Task: estimate the phonons alone in r2SCAN, at 300 K result for V2SiC [P63/mmc].
Answer: r2SCAN electron mean free path at 300 K 8.4 nm

Task: estimate the phonons alone in r2SCAN, at 300 K result for BaCdIn [C2/m].
Answer: r2SCAN electron mean free path at 300 K 4.2 nm

Task: estimate the phonons alone in r2SCAN, at 300 K result for ThMgCd4 [P6/mmm].
Answer: r2SCAN electron mean free path at 300 K 7.3 nm

Task: estimate the phonons alone in r2SCAN, at 300 K result for rock-salt VC [Fm-3m].
Answer: r2SCAN electron mean free path at 300 K 1.9 nm

Q: What does phonons alone in r2SCAN, at 300 K give for Hf4C3N [C2/m]?
A: The r2SCAN electron mean free path at 300 K is 15.3 nm.

Q: What does phonons alone in r2SCAN, at 300 K give for Y11Ni4Al9 [Cmmm]?
A: The r2SCAN electron mean free path at 300 K is 5.2 nm.

Task: estimate the phonons alone in r2SCAN, at 300 K result for In3GeO6 [R-3].
Answer: r2SCAN electron mean free path at 300 K 14.8 nm

Q: What does phonons alone in r2SCAN, at 300 K give for Tb2RhAl3 [R-3m]?
A: The r2SCAN electron mean free path at 300 K is 6.1 nm.

Q: What does phonons alone in r2SCAN, at 300 K give for Hf2GaSi [Amm2]?
A: The r2SCAN electron mean free path at 300 K is 9.0 nm.

Task: estimate the phonons alone in r2SCAN, at 300 K result for Sc5CS4 [I4/m].
Answer: r2SCAN electron mean free path at 300 K 5.8 nm

Q: What does phonons alone in r2SCAN, at 300 K give for Nb7B4C4 [Immm]?
A: The r2SCAN electron mean free path at 300 K is 9.7 nm.

Q: What does phonons alone in r2SCAN, at 300 K give for Sc5Se6 [C2/m]?
A: The r2SCAN electron mean free path at 300 K is 4.9 nm.